Calculations on a neutral Se vacancy defect (Vac_Se) in cubic RuTeSe (space group P2_13, no. 198) (Se-rich) with r2SCAN yield an energy of formation of 3.5 eV. Calculations on cubic FeNi2O4 (space group Fd-3m, no. 227) with r2SCAN+U yield a heat of formation of -1.3 eV/atom. With r2SCAN+rVV10, we obtain for a neutral Te vacancy defect (Vac_Te) in rhombohedral Ge5Te6 (space group R-3m, no. 166) a change in total supercell magnetisation on introducing a vacancy of 0.00 Bohr magnetons. Calculations on RbPd2Te3 (space group R-3m) with r2SCAN yield a density of 5.93 g/cm^3, a formation energy with respect to competing phases of -2 meV/atom and a cohesive energy of 3.26 eV/atom. Calculations on MnP-type palladium monosilicide (space group Pnma, no. 62) with r2SCAN yield a heat of formation of -0.5 eV/atom. As measured, it has a formation enthalpy of -54 kJ/mol, or -0.28 eV/atom. With r2SCANh, we obtain for monoclinic Nb12ScBi3O36 (space group Cm, no. 8) a calculated bandgap of 3.5 eV. Calculations on the orthorhombic Zr3SiC(001) surface (space group Cmcm, no. 63) with RPA, on RPBE's structures yield a ΔE_ads of CO at the RPA level of -2.34 eV. Calculations on the (31-1) surface of Zr2Nb2C3 (space group C2/m) with r2SCAN yield a non-dissociative H2O adsorption energy with the r2SCAN functional of -0.77 eV. With r2SCAN, we obtain for tetragonal Ga2Co5Mn (space group P4/mmm, no. 123) (elements: metals) an energy cost of the most favourable interchange of two atoms of different species of -0.02 eV. Calculations on the (011) facet of orthorhombic NiAl3 (nickel trialuminide) (space group Pnma, no. 62) with RPBE yield an E_ads(H) from RPBE of -0.30 eV, a ΔE_OH* (RPBE) of -1.46 eV and a relative adsorption energy Ead(H) − Ead(OH) at the RPBE level of 1.16 eV. Calculations on tetragonal ZnBeSi2P4 (space group I-4, no. 82) with a search for surface states (r2SCAN) (remark: may differ on a face or cut of like energy) yield a calculated extent of unoccupied surface states into the band gap of 0.71 eV, a calculated extent of occupied surface states into the band gap of 0.00 eV and a calculated total in-gap energy width of surface states of 0.71 eV. With r2SCAN, from the elastic constants, we obtain for Y27PN26 (space group Fm-3m) a polycrystalline longitudinal sound velocity of 7.54 km s⁻¹, a transverse elastic wave velocity vt of the polycrystalline material of 4.62 km s⁻¹ and a Debye temperature θD calculated from elastic constants of 616 K.